First-principles data

Compound & Symmetry & Theory & ⟨dNN⟩ (In site, 12-fold coordination) [angstrom] \\
\hline
Pd5In & C2/m, No. 12 & DFT-r2SCAN & 2.806 \\